Calculated properties

Ru3MnHf4 (space group P4/mmm), 99Ru Mössbauer spectrum; r2SCAN; average Mössbauer isomer shift (IS) referenced to ruthenium metal: -0.07 mm/s
PtRu4V5 (space group P4/mmm), 99Ru Mössbauer spectrum; r2SCAN; average Mössbauer isomer shift (IS) referenced to ruthenium metal: 0.11 mm/s
Al5ZnRu4 (space group P4/mmm), 99Ru Mössbauer spectrum; r2SCAN; average Mössbauer isomer shift (IS) referenced to ruthenium metal: -0.42 mm/s
Ru2P (diruthenium phosphide) (space group Pnma), 99Ru Mössbauer spectrum; r2SCAN; average Mössbauer isomer shift (IS) referenced to ruthenium metal: -0.49 mm/s
In2RuY6 (space group Pmm2), 99Ru Mössbauer spectrum; r2SCAN; average Mössbauer isomer shift (IS) referenced to ruthenium metal: 0.16 mm/s
Ru5V4Ge (space group P4/mmm), 99Ru Mössbauer spectrum; r2SCAN; average Mössbauer isomer shift (IS) referenced to ruthenium metal: -0.08 mm/s
Ru2YLaSi4 (space group Pm), 99Ru Mössbauer spectrum; r2SCAN; average Mössbauer isomer shift (IS) referenced to ruthenium metal: -0.25 mm/s
Y5ScRu6 (space group Immm), 99Ru Mössbauer spectrum; r2SCAN; average Mössbauer isomer shift (IS) referenced to ruthenium metal: -0.20 mm/s
Ga9Ru5Sm2 (space group I4/mmm), 99Ru Mössbauer spectrum; r2SCAN; average Mössbauer isomer shift (IS) referenced to ruthenium metal: -0.56 mm/s
Ru5Ir (space group P-62m), 99Ru Mössbauer spectrum; r2SCAN; average Mössbauer isomer shift (IS) referenced to ruthenium metal: -0.02 mm/s
Ru5Si3 (space group Cm), 99Ru Mössbauer spectrum; r2SCAN; average Mössbauer isomer shift (IS) referenced to ruthenium metal: -0.44 mm/s
Ru6Ti5Hf (space group Immm), 99Ru Mössbauer spectrum; r2SCAN; average Mössbauer isomer shift (IS) referenced to ruthenium metal: 0.00 mm/s